formula, method, calculated lower sheet's gap [eV], calculated upper sheet's gap [eV]
bilayer with GeSe on top of GaTe, HSE06 with r2SCAN's spin-orbit shift, 2.11, 1.82